DFT results

Al impurity on the Ga site at the Pt(311)/GaN(10$\bar{1}$0) interface, 2.02 × 10¹⁴ atoms per square centimeter by HSE (remark: an idealized interface; the same calculation in r2SCAN failed its lab check on Si and Ge) → energy at the Ga site in bulk GaN relative to the main interface site 0.08 eV, ΔE vs. main interface site (Ga site, 3rd atomic layer of GaN) 0.06 eV, energy difference ΔE (Ga site in the 2nd GaN atomic plane minus main interfacial site) 0.00 eV